DFT results

Calculations on interstitial As in alpha-Si3N4 (P31c) (in the growth that favours it most, with chemical potentials relative to the elements of 0 eV for As) with r2SCAN with HSE06 band edges (remark: a lower state may be missing; not checked against measurements) yield a defect formation energy of the +2 charge state for EF at the valence band edge of 0.83 eV, a defect formation energy of the +1 charge state for EF at the valence band edge of 2.98 eV, a defect formation energy of the 0 charge state for EF at the valence band edge of 5.73 eV, a defect formation energy of the -1 charge state for EF at the valence band edge of 9.27 eV, a defect formation energy of the -2 charge state for EF at the valence band edge of 14.23 eV and a defect formation energy of the -3 charge state for EF at the valence band edge of 19.47 eV. With r2SCAN+rVV10 with HSE06 band edges, we obtain for interstitial Cr in trigonal Te (P3121) (in the growth that favours it most, with chemical potentials relative to the elements of -1.16 eV for Cr) (remark: an unsure finite-size correction; a lower state may be missing; the defect may not keep this charge in a larger cell; not checked against measurements) a defect formation energy of the +3 charge state for EF at the valence band edge of 1.68 eV. Calculations on Li on Si's site in zinc-blende GeSi (F-43m) (with the pure elements as reservoirs) with DFT-HSE06 (remark: not checked against measurements) yield a defect formation energy of the -3 charge state for EF at the valence band edge of 4.59 eV. Calculations on Al-site W (W(Al)) in ordered In0.125Al0.875N (Cm) (ordered alloy, 4-fold N-coordinated 4b site, mean host bond length 1.90 Å, μ(W) = -1.09 eV and μ(Al) = -3.06 eV with respect to the elements) with r2SCAN with HSE06 band edges (remark: an unsure finite-size correction; not checked against measurements) yield a defect formation energy of the +3 charge state for EF at the valence band edge of -3.57 eV. With DFT-HSE06, we obtain for Zr-site Rh (Rh(Zr)) in polar orthorhombic ZrO2 (each chemical potential set to the energy per atom of the pure element) (remark: a hybrid suits this metal reservoir poorly; not checked against measurements) a defect formation energy of the -2 charge state for EF at the valence band edge of 15.24 eV and a defect formation energy of the -3 charge state for EF at the valence band edge of 19.24 eV. With r2SCAN with HSE06 band edges, we obtain for a Ta interstitial (Ta(i)) in rutile SnO2 (dopant-favourable growth limit, μ_Ta − μ_Ta(elemental) = -3.92 eV) (remark: a lower state may be missing; an unsure finite-size correction; not checked against measurements) a defect formation energy of the +5 charge state for EF at the valence band edge of -7.23 eV, a defect formation energy of the +4 charge state for EF at the valence band edge of -4.85 eV, a defect formation energy of the +3 charge state for EF at the valence band edge of -2.91 eV and a formation energy ΔEf with the Fermi level at the center of the bandgap of -0.10 eV. Calculations on a K interstitial (K(i)) in ordered Ge0.25Si0.75 (P-4m2) (chemically ordered alloy, growth conditions giving the lowest formation energy, Δμ(K) = -0.58 eV with respect to elemental K) with r2SCAN with HSE06 band edges (remark: a lower state may be missing; not checked against measurements) yield a defect formation energy of the +1 charge state for EF at the valence band edge of 3.98 eV and a formation energy ΔEf with the Fermi level at the center of the bandgap of 4.44 eV. Calculations on Ga-site Be (Be(Ga)) in β-Ga2O3 (C2/m) (at the 4i position with 4 O nearest neighbours, average bond length 1.85 Å, under the growth conditions giving the lowest formation energy, Δμ(Be) = -4.85 eV, Δμ(Ga) = -3.57 eV vs. the elemental references) with r2SCAN with HSE06 band edges + a polaron self-interaction correction (remark: not checked against measurements) yield a defect formation energy of the 0 charge state for EF at the valence band edge of 1.93 eV. Calculations on O-site Cl (Cl(O)) in B-Nb2O5 (occupying the 8f lattice site, whose first shell has 2 niobium atoms at 1.94 Å on average, under growth best suited to forming it, with element-referenced chemical potentials of -1.6 eV (chlorine) and -3.19 eV (oxygen)) with r2SCAN with HSE06 band edges (remark: not converged with the cell's size; not checked against measurements) yield a defect formation energy of the +1 charge state for EF at the valence band edge of -2.01 eV and a formation energy ΔEf with the Fermi level at the center of the bandgap of 0.02 eV. Calculations on a Mo interstitial (Mo(i)) in CdI2-type HfS2 (dopant-favourable growth limit, μ_Mo − μ_Mo(elemental) = 0 eV) with r2SCAN+rVV10 with HSE06 band edges (remark: a lower state may be missing; not checked against measurements) yield a defect formation energy of the +3 charge state for EF at the valence band edge of -2.82 eV, a defect formation energy of the +2 charge state for EF at the valence band edge of -2.01 eV and a formation energy ΔEf with the Fermi level at the center of the bandgap of -0.16 eV. With r2SCAN with HSE06 band edges, we obtain for interstitial Mo in alpha-AlF3 (R-3c) (in the growth that favours it most, with chemical potentials relative to the elements of 0 eV for Mo) (remark: a lower state may be missing; the defect may not keep this charge in a larger cell; an unsure finite-size correction; not checked against measurements) a defect formation energy of the +5 charge state for EF at the valence band edge of -8.89 eV. With r2SCAN with HSE06 band edges + a polaron self-interaction correction, we obtain for Mg-site Li (Li(Mg)) in normal spinel Al2MgO4 (under the most favourable growth conditions for the dopant, Δμ_Li = -2.97 eV and Δμ_Mg = -4.97 eV relative to the elemental phases) (remark: not checked against measurements) a defect formation energy of the 0 charge state for EF at the valence band edge of 1.63 eV.